Calculated properties

formula; case; theory; remark; result
OH-terminated α-cristobalite SiO2(101) with 4.9 single Si-OH groups per nm²; band of the torsion of OH bonded to Si (one mode per cell) at the reacting site before the step O-Hf(OMe)3* + H2S → O-Hf(OMe)2(SH)* + MeOH (earlier: Hf(OMe)4 monomer binds at O-H and loses OMe as MeOH), cell area 1.6 nm²; r2SCAN+rVV10; not checked against measurements; out-of-plane IR intensity per cell 6.1 km/mol
m-hafnia; bromine-for-oxygen substitution, charge +2, spin 1/2, on the O site with 3 Hf at a mean 2.08 Å, about C1 symmetry, nucleus: Hf with 7 O at 2.04 to 2.30 Å, 2.12 Å from the atom with the most spin; DD-PBE0 on HSE06 geometries; this charge is never the stable one; integrated spin magnetization in the atom's Voronoi volume -0.008 electrons